DFT results

DFT (PBEsol) run on TiNiSi2 [Pmn21], (100) surface, 7.6 Å film finished: surface energy = 1.63 J/m²
optB88-vdW run on NaCl-type TlBr (001) surface, 16.9 Å film finished: surface energy = 0.20 J/m²
DFT (r2SCAN) run on face-centered cubic Co (111) surface, 4.1 Å film finished: surface energy = 2.31 J/m² [experiment: Co (Fm-3m): mean surface energy 1.95 J/m² (solid at melting point)]
DFT (LDA) run on KNa₃Ga₆ [No. 107] finished: density of states within about 0.4 eV of the Fermi level = 0.149 states/eV per atom, highest zone-centre vibration of the computed cell = 322.1 cm⁻¹